{"compound": "ZnSn3O4", "space_group": "P4mm", "method": "DFT (LDA)", "mean electron effective mass [electron masses]": 0.49}
{"compound": "Al1 Ga5 N6", "space_group": "P3m1", "system": "+2.4% biaxial strain in the (0001) plane", "method": "DFT-PBE", "energy relative to the unstrained cell [meV/atom]": 15.99, "mean in-plane stress, positive in tension [GPa]": 8.770}